{"formula": "underdense amorphous InGaZnO4 of density 5.53 g/cm³", "case": "O atom (bonded to 2 In, 1 Ga and 1 Zn at 1.90 to 2.26 Å), melt-quench model no. 7, without defects", "xc": "r²SCAN", "remark": "such values missed their lab check; a learned potential made the glass", "¹⁷O NMR quadrupolar coupling parameter C_Q [MHz]": 3.54, "quadrupolar asymmetry parameter ηQ": 0.37}